First-principles data

Formula; Space group; Functional; Volumetric mass density [g cm⁻³]; Energy relative to competing phases [meV/atom]; Cohesive energy [eV per atom]; experiment
Mg3CrV2F12; P-1; r2SCAN; 3.60; 22; 4.95; -
zircon-type NbBO4; -; r2SCAN; 5.23; -46; 6.76; density 5.27 g/cm³ (zircon type, X-ray density)